r²SCAN+rVV10 run on O vacancy with added 2 F near the interface of amorphous Al2O3 on SnO(001), in the SnO, 2.7 Å away from interface 1 (remark: one site in one model; its depth differs with its charge; not checked against measurements) finished: binding energy (positive if bound) relative to 2 free F atoms (charge 0 before and after) = 10.82 eV